C24H38Si2 (P-1) was studied in r²SCAN+rVV10, where its bulk modulus equals 11 GPa.

C$_{28}$H$_{24}$N$_{2}$O$_{2}$S (C2, no. 5) was studied in r²SCAN+rVV10, where its bulk modulus equals 12 GPa.

Within r2SCAN, Y$_{6}$Si$_{2}$SeS$_{3}$ (C2/m, no. 12) is found to have a bulk modulus of 81 GPa.

Zr$_{2}$Cu$_{2}$In (Cmmm, no. 65) was studied in r2SCAN, where its bulk modulus equals 113 GPa.

Sr$_{4}$Zn (I4/mmm, no. 139) was studied in r2SCAN, where its bulk modulus equals 16 GPa.

Within r2SCAN, Cu$_{5}$Au (Cm, no. 8) is found to have a bulk modulus of 158 GPa.

Within r2SCAN, La$_{2}$MnFeSi$_{4}$ (Amm2, no. 38) is found to have a bulk modulus of 89 GPa.

Within r2SCAN, Al₈Cu₄Tb (I4/mmm) is found to have a bulk modulus of 114 GPa.